orthorhombic Cs3Cu2O4 [Cmcm] was studied in r²SCAN+rVV10, where its average volume per atom equals 20 Å³ per atom.
triclinic C8N4S8 [P-1] was studied in r²SCAN+D4, where its average volume per atom equals 16 Å³ per atom.